Computed values

Crystal	Symmetry	Functional	Remark	Result
Fe<sub>3</sub>MnPtNi	P4mm	DFT (PBEsol)	doubtful	density 11.36 g/cm³; average nearest-neighbor distance 2.486 Å; unit-cell parameter a 2.558 Å; lattice parameter c 10.64 Å; average of the 14 shortest interatomic distances from the Mn site 2.640 Å
HfSiC<sub>2</sub>	P6<sub>3</sub>mc	vdW-DF-cx	-	calculated lowest direct bandgap 1.035 eV